DFT results

Pb$_{2}$Ti$_{3}$O$_{8}$ [C2/m, #12]
functional: r2SCAN meta-GGA
formation energy: -2.71 eV per atom

Sc$_{2}$CrGe$_{2}$ [P4/mbm, #127], non-spin-polarized
functional: r2SCAN meta-GGA
formation energy: -0.48 eV per atom

In3AsSe6 [P-1]
functional: phonons at Γ and the response to a field (r²SCAN+rVV10)
static permittivity, as AMSET was given it: 16.4
polar phonon's effective energy: 20 meV

AsTeSe$_{2}$ [P1, #1]
functional: HSE06 hybrid DFT
magnetic moment: 0.00 μB per atom